crystal, symmetry, case, functional, result
Nb2CrB2, P4/mbm, -, DFT (PBEsol), bulk modulus 279 GPa
Ti2Sn, P-62m, (30-32) surface, DFT (r2SCAN), work function 4.0 eV
palladium gold telluride (Pd2AuTe6), "P-31m, No. 162", (0001) face, optB86b-vdW, work function 5.0 eV
barium hydride iodide, "P4/nmm, No. 129", "gap: HSE06, wavelength: 589, thickness: 500", "r2SCAN with independent particles and HSE06's gap, at 589 nm", "refractive index at 589 nm, if that lies below the direct gap 2.10; birefringence at 589 nm, if that lies below the direct gap 0.001"